Formula	Symmetry	System	Method	Shortest P-Ir distance [Å]	Distance of P from the nearest ideal Ir site [Å]
Ir	Fm$\bar{3}$m	P interstitial, P at its preferred site, with 6 Ir in its coordination shell	r²SCAN	2.17	1.93